1. ordered In0.8Al0.2N (I-4m2, #119), (100) surface plane, 6.9 Å thick: PBEsol+D3(BJ) (remark: doubtful: the cells may differ in a second way, such as a distortion that only some of them made, so their differences needn't come from the stated change) valence band maximum below the vacuum level 5.25 eV